A-type lanthanum(III) oxide, complex formed by nitrogen incorporated on the oxygen sublattice and zirconium incorporated on the lanthanum sublattice, charge -2, at a 6-fold site of O, Cs symmetry, local vibrational mode: the only one, mainly a stretch of Zr-N
functional: DFT-r2SCAN
remark: its lab check passed, but had no case like this
isotope shift of the harmonic wavenumber (¹⁵N in place of ¹⁴N at the defect's N): -4.5 cm-1

third transition state in the aqueous cleavage of the Ge-Ge bond of Ge(OGeH3)2(GeH3)-GeH3 (a cluster model of germanium under its native oxide) by F⁻, 3 further explicit waters, etchant at 1 mol/L, direct path with no adduct; at this point: H transfer
functional: ωB97M-V/SMD//B3LYP-D4
intrinsic atomic orbital charge on the central Ge: 1.34 e
intrinsic atomic orbital charge on the leaving Ge: -0.13 e

amorphous InGaZnO₄ capped with amorphous SiO₂, O atom (bonded to 1 O at 1.45 Å and 2 Zn at 1.99 to 2.04 Å; bonded to the added O; 2.5 Å into the amorphous InGaZnO4 from the interface) at interstitial O (charge 0; 1.7 Å into the amorphous InGaZnO4 from the interface) in a stack
functional: DFT-HSE06
remark: one small model of the interface
intrinsic-atomic-orbital (IAO) charge of O (ground state): -0.71 e

4H-SiC:S (P63mc, 1.56% of Si sites, [S] = 7.6×10²⁰ cm⁻³), ordered neutral dopant array, h-type site with 4 carbon neighbours, undoped r2SCAN cell, mirror (m) site symmetry, no spin-orbit coupling
functional: DFT-r2SCAN
remark: not checked against measurements; another form is close in energy, and other methods may prefer it
shift on doping of the lowest level into which the valence band edge splits: -0.335 eV
spectral weight of the lowest level into which the valence band edge splits: 9 %
shift on doping of the second-lowest level into which the valence band edge splits: -0.018 eV
spectral weight of the second-lowest level into which the valence band edge splits: 48 %
shift on doping of the third-lowest level into which the valence band edge splits: 0.125 eV
spectral weight of the third-lowest level into which the valence band edge splits: 35 %

amorphous multicomponent oxide with In, Ga and Zn cations in a mole ratio of 3:2:1, O atom (bonded to 3 In and 1 Ga; 2.76 Å from the defect) at interstitial H (charge -1; as a hydroxyl; nearest metals Zn at 2.4 Å, Ga at 2.4 Å, Ga at 2.5 Å, Ga at 2.7 Å and In at 2.9 Å)
functional: DFT-r2SCAN
remark: not checked against measurements; a learned potential made the glass; metals trap two of the electrons, and in HSE06 such forms are almost never as stable as charge +1; includes a lasting rearrangement of the glass; without the cell's charged background, about 0.2 eV higher per unit of positive charge; with the core hole its sign may differ
initial-state O 1s binding-energy shift (relative to its element's mean in the defect-free film): 0.17 eV
initial-state O 1s binding-energy shift (relative to the same atom without the defect): 0.25 eV

SiBCN (amorphous, 8 at% H, model formula Si₂₈B₂₄N₅₄C₈H₁₀), reaction B-N + HBr → B-Br + H-N of one molecule with one B-N bond, one scissile bond of 1.45 Å picked for a low-energy TS, attacked B centre bearing 3 N, departing N bearing 1 H and 2 B at 104° and 118° to the scissile bond
functional: r²SCAN+rVV10
remark: the glass is a bond-switching model; this glass's gap and easiest reactions may be those of defects; the molecule splits at another bond first; the attacked bond doesn't fully break
zero-point correction to the reaction energy (from the free gas and the empty glass): 0.19 eV

hydrogenated silicon-rich silicon nitride (SRN, a-SiN:H, H atomic fraction 13%) represented by Si₅₂N₅₆H₁₆, one NH3 molecule, at one cell's bottleneck, in a ring of 10 Si and 6 N atoms, centred 1.33 Å from the nearest atom of the undisturbed glass, closest contact H to H 1.65 Å, at the transition state
functional: r²SCAN+rVV10
remark: the glass is a bond-switching model; for the intact gas, which may also react with the glass; a lower path may be missing
Bader charge of the molecule: -0.03 e
longest bond length in the molecule: 1.021 Å
largest displacement of an atom of the glass: 1.02 Å
strain energy of the glass: 1.19 eV

polar orthorhombic (Pca21) HfO₂ with Lu on 6.25% of the cation sites and compensating vacancies on 1.56% of the O sites, Hf₃₀Lu₂O₆₃ SQS (one configuration), (001) film, in-plane strain -2% biaxial, single domain, long axis labelled 1, polarization axis labelled 3 with its sense taken from the fluorite parent
functional: r²SCAN+rVV10
remark: not checked against measurements
piezoelectric constant e33: -0.76 C/m²
piezoelectric constant e31: -0.68 C/m²
piezoelectric constant e32: -1.40 C/m²
piezoelectric constant e15: 0.01 C/m²
piezoelectric constant e24: 0.75 C/m²

wurtzite aluminium nitride (P6₃mc), complex formed by beryllium incorporated on the aluminum sublattice and a hydrogen interstitial, spin state with total moment 1 μB for defect charge -1 and 0 μB for defect charge -2
functional: DD-r²SCAN
remark: one charge is never the lowest (negative U); the pair isn't bound at some charges; such values missed their lab check
emission width at 0 K (electron capture at charge -1): 0.88 eV
emission width at 0 K (hole capture at charge -2): 0.66 eV

α-Ga₂O₃ (R-3c) doped with Ta on 3.12% of the Ga sites (1.3×10²¹ cm⁻³), q = 0 dopants in a periodic supercell, undoped-host r2SCAN lattice parameters, 1 site symmetry, scalar-relativistic
functional: TASK on r²SCAN geometries
remark: the same calculation in HSE06 missed its lab check; another form is close in energy, and other methods may prefer it; dopant states pin the Fermi level, so the carrier count is an estimate
optical effective mass along c (undoped host with as many electrons in rigid bands): 0.414 m_e
optical effective mass perpendicular to c (undoped host with as many electrons in rigid bands): 0.393 m_e

α-Ga₂O₃ (R-3c) doped with Al on 3.12% of the Ga sites (1.3×10²¹ cm⁻³), without spin-orbit coupling, periodic arrangement of neutral dopant atoms, undoped bulk r2SCAN cell dimensions
functional: LAK on r²SCAN geometries
remark: not checked against measurements
number of free carriers per dopant in the host's bands: 0.00

zinc-blende GaP (F-43m), interstitial P, net spin 0 μB at charge +1 and 1 μB at charge 0, in a metastable form at charge +1
functional: DFT-r2SCAN
remark: this method missed its lab check
transition level above valence band (+1/0): 0.19 eV
transition level below conduction band (+1/0): 1.66 eV

Mn substituting for Si at the coincidence interface of tetragonal MoSi₂(110) with β-Si₃N₄(0001), solute coverage 1 atom per 0.53 nm², 3:1 coincidence cell, 29.9° rotation, Si₃N₄ strained 3.1% and 2.8%
functional: DFT-r2SCAN
remark: not checked against measurements; an idealized interface, with no sites tried inside the Si3N4; the fracture surfaces are metastable
free-surface segregation energy from a substitutional site in bulk MoSi2 (negative if bound) (solute on the MoSi2 fracture surface): -1.24 eV

conversion of adsorbed NH₃ to adsorbed NH₂ plus adsorbed hydrogen on Ru(101̄5) covered beforehand by 1.2 DMBD per nm², 1.69 nm² cell, dmbd: 2,3-dimethylbutadiene
functional: optB88-vdW//rev-vdW-DF2
remark: not checked against measurements
reaction energy (each species adsorbed separately): -0.72 eV

MoF₆ adsorbed on the bare (110) facet of Ta, 0.81 intact molecules per nm²
functional: vdW-DF2
remark: partly dissociated, with a bond stretched by over 18%; at best metastable, as a reacted form is lower in r2SCAN+rVV10
shortest bond from adsorbate F to surface Ta: 2.10 Å

Lu + Hg system (two neutral atoms in free space), most stable electronic state found, E = 0 for the dissociated atoms
functional: scalar-relativistic ωB97M-V
remark: not checked against measurements
interaction energy (0.45 Å apart): 7532.9 eV
interaction energy (0.5 Å apart): 5302.9 eV
interaction energy (0.6 Å apart): 2688.8 eV
interaction energy (0.7 Å apart): 1475.0 eV
interaction energy (0.8 Å apart): 846.6 eV
interaction energy (0.9 Å apart): 502.5 eV

bare cubic TaN(100), recoil ejection of N from the surface, PKA: outermost N, 5 N-Ta bonds to the surface, recoil energy 11.22 eV at polar angle 50° from the outward normal, random unblocked azimuth, 0.77 nm² cell, 0 K, single MD trajectory
functional: r²SCAN molecular dynamics
force pulling the N back (at 6.67 fs): -0.74 eV/Å
force pulling the N back (at 13.05 fs): 1.28 eV/Å
force pulling the N back (at 19.12 fs): 3.55 eV/Å
force pulling the N back (at 28.3 fs): 2.51 eV/Å
force pulling the N back (at 39.39 fs): 1.09 eV/Å
force pulling the N back (at 55.92 fs): 0.43 eV/Å

wurtzite GaN (P63mc), B on Ga's site next to In on Ga's site, charge +1, spin 1/2, about C1 symmetry, nucleus: N with 4 Ga at 1.95 Å, 2.97 Å from the atom with the most spin
functional: r²SCAN on HSE06 geometries
quadrupole coupling eQVzz/h of ¹⁴N: 0.27 MHz
net spin on the atom (in its Voronoi cell): 0.051 electrons

bare Mo(110) surface, ordered monolayer of C6H6O (R-OH → RO* + ½ H2, R = phenyl), packing density 4.09 molecules/nm², 2 per supercell
functional: rev-vdW-DF2
remark: a ring has leant over, and binds through its carbons
mean number of bonds to the surface: 6.5 per molecule
mean bond length from the molecule's O to the surface's Mo: 2.21 Å
mean bond length from the molecule's C to the surface's Mo: 2.45 Å

gas-phase reaction HfCp2Cl2 + Si(NH2)4 → Hf(NH2)CpCl2 + Si(NH2)3(cyclo[CHCHCHCHCH]), second reactant: a molecular model of an amino group; surface modeled: silicon nitride
functional: ωB97X-D3(BJ)
remark: another of the model's groups binds in the highest saddle, which may lie too low
activation entropy at 298 K and 1 bar (from separated reactants, singlet path): -209.8 J/(mol K)
zero-point contribution to the activation enthalpy (from separated reactants, singlet path): 8.4 kJ/mol

amorphous indium gallium oxide with an atomic In:Ga ratio of 1:2, Ga atom (bonded to 5 O at 1.85 to 2.04 Å), pristine structure from quench run 8
functional: LAK on r²SCAN geometries
remark: such values missed their lab check; a learned potential made the glass
quadrupole coupling C_Q of ⁷¹Ga: -12.6 MHz

aqueous cleavage of the Si-H bond of Si(OH)-H on an edge of a ten-atom cage cut from silicon and capped with H, as on a (100) face (a cluster model of silicon) by OH⁻ with N(CH3)4⁺, associative route in 1 M pre-associated etchant with 3 extra explicit solvent waters
functional: ωB97M-V/SMD//B3LYP-D4
remark: this method missed its lab check
Gibbs energy of the reactant complex relative to the separated reactants (25 °C): -23.4 kJ/mol
Gibbs energy of the first transition state relative to the separated reactants (Si-O forms, 25 °C): 23.0 kJ/mol
Gibbs energy of the intermediate relative to the separated reactants (adduct, 25 °C): -6.0 kJ/mol
Gibbs energy of the second transition state relative to the separated reactants (Si-H breaks and H transfer, 25 °C): 25.0 kJ/mol
Gibbs energy of the product complex relative to the separated reactants (25 °C): -99.0 kJ/mol

β-gallia (C2/m), gold incorporated on the gallium sublattice, octahedral Ga position, charge q = 0, defect density 1e20 cm⁻³
functional: r²SCAN + T-matrix and Boltzmann transport
remark: this method missed its lab check; the longest shear waves are probably too slow
mean phonon-defect scattering rate (1 THz): 0.60 ns⁻¹

cubic titanium monocarbide (Fm3̄m), potassium incorporated on the titanium sublattice
functional: optB86b-vdW on r²SCAN geometries
remark: not checked against measurements
solution energy (against bulk K and bulk Ti): 11.35 eV